Calculations on Cd(NO3)(OH)·H2O [Pbca] with HSE06 yield a calculated monolayer energy gap of 5.42 eV.
Calculations on the (10-11) surface of Pd7P3 [R-3] (ending in Pd over P) with r2SCAN yield a workfunction of 4.75 eV.
With r2SCAN, we obtain for dilute-limit La incorporation in ε-Sn2Au (remark: it replaces Sn; with a chemical potential of 0.0 eV for the replaced atom) a heat of solution with respect to the pure elemental solute of -1.52 eV.
Calculations on a dilute B solute on Ge's site in Heusler Co2FeGe [Fm-3m] with r2SCAN yield a solution energy at the solubility limit of 1.54 eV and a volume change of -8.8 Å³ per solute atom.